Computed values

Crystal	System	Functional	Remark	Result
amorphous In-Zn oxide (In:Zn = 1:3)	O atom (bonded to 5 Zn; to 4 Zn without the defect; 2.84 Å from the defect) at interstitial H (charge -1; as H on metal; nearest metals Zn at 1.7 Å, Zn at 1.7 Å, Zn at 2.6 Å, Zn at 2.6 Å and Zn at 2.7 Å)	DFT-r2SCAN	such values missed their lab check; a learned potential made the glass; usually not the lowest form at this charge; the sign means little, as η is near 1	¹⁷O quadrupole coupling C_Q (eQV_zz/h) 1.88 MHz; EFG asymmetry parameter η 0.90
InGaZnO₄ with an amorphous structure	Zn atom (neighbours O at 1.92, 1.98 and 2.14 Å; H at 1.64 Å; nearest metal Zn at 2.72 Å; 1.64 Å from the defect) at an O vacancy holding one H (charge -1; as H on metal; the missing O was bonded to 2 In, 1 Ga and 1 Zn; nearest metals In at 1.6 Å, In at 2.0 Å, Zn at 2.2 Å, Ga at 3.3 Å and Ga at 3.4 Å)	r²SCAN ΔSCF	not checked against measurements; a learned potential made the glass; metals trap two of the electrons, and in HSE06 such forms are almost never as stable as charge +1; without the cell's charged background, about 0.2 eV higher per unit of positive charge	Zn 2p core-level shift (CLS) from the mean Zn binding energy in the pristine film 0.11 eV
OH-covered Cu₂O(100) (5.6 bridging OH per nm²), a model for native Cu oxide	reaction O-H* + Ta(NMe2)5 → O-Ta(NMe2)4* + HNMe2 (Ta(NMe2)5 = pentakis(dimethylamido)tantalum), A = 1.43 nm², P = 10 Pa	transition-state theory on optB88-vdW//r²SCAN+rVV10	not checked against measurements	activation energy from the local Arrhenius slope for gaseous product desorption at 250 °C 0.78 eV; log10 of the rate coefficient for desorption of the gaseous product in s⁻¹ at 250 °C 11.4
amorphous SiO₂ after drying, with exposed, strained Si and a free OH coverage of 1.4 per nm²	reaction SnCl4 → SnCl3* + Cl*, lateral cell area: 1.45 nm²	r²SCAN+rVV10	not checked against measurements; one patch of a glass that a learned potential made; the slab has a lower form	energy of the adsorbed products relative to the separated reactants -1.31 eV